At the RPBE against the same mixture relaxed again level, PtLu6Ge2Si8 [Pmm2, orthorhombic] (compare: mixture) shows an energy above the competing-phase mixture (RPBE) of 29 meV atom⁻¹.
According to RPBE against the same mixture relaxed again, SnMg2Te4 [I-4, tetragonal] (compare: mixture) has an energy above the competing-phase mixture (RPBE) of 26 meV atom⁻¹.
According to RPBE against the same mixture relaxed again, Al2IrY [Cmcm, orthorhombic] (compare: mixture) has an energy above the competing-phase mixture (RPBE) of 28 meV atom⁻¹.
According to RPBE against the same mixture relaxed again, Zn8Au24Th4Ba11Cs [P6/mmm, hexagonal] (compare: mixture) has an energy above the competing-phase mixture (RPBE) of 20 meV atom⁻¹.